DFT results

Calculations on Ni1 Pt1 Si2 in Pmn21 (uniaxially strained by +0.75% along [010]) with RPBE yield a calculated band gap of 0.00 eV.
Calculations on InAlN2 in I-42d (+3.6% biaxial strain in the (001) plane, other dimensions held) with HSE06@PBE yield a calculated band gap of 2.03 eV. Experimentally, Al0.5In0.5N (alloy, wurtzite, P63mc) has an optical gap of 2.56 eV (film, sputtered on sapphire, degenerate n-type 10^20-10^21 cm-3, Burstein-Moss shifted).
Calculations on Al4 Co1 Ni3 in R3 with PBEsol yield a calculated band gap of 0.00 eV.
Calculations on monoclinic indium monoselenide with HSE06@PBE yield a calculated band gap of 1.55 eV. As measured, InSe (phase not stated) has a band gap of 1.2 eV (direct, bulk).